First-principles data

Crystal	Symmetry	Theory	Enthalpy of formation [eV per atom]
Be<sub>4</sub>F<sub>6</sub>Se	F-43m, #216	r2SCAN	-2.94